| Compound | Space group | Case | Functional | Remark | Electron-wind coefficient K = Z*_wind ρ for current along the jump (negative for a push along the electron flow) [μΩ·cm] |
|---|---|---|---|---|---|
| silver | Fm-3m | impurity-diffusion jump of one indium atom into a neighboring silver vacancy, d = 2.9 Å, Δ(x, y, z) = (0, 0.5, 0.5) in fractional coordinates | RPBE + a wind-force scattering model | the same calculation in r2SCAN missed its lab check | -279 |